{"formula": "CaYCd2", "sg": "Fm-3m", "xc": "DFT-r2SCAN", "modulus of rigidity (G) [GPa]": 26.2, "Young's modulus [GPa]": 66.7}
{"formula": "Al3Rh4Mg", "sg": "P4/mmm", "xc": "DFT-PBEsol", "modulus of rigidity (G) [GPa]": 108, "Young's modulus [GPa]": 270}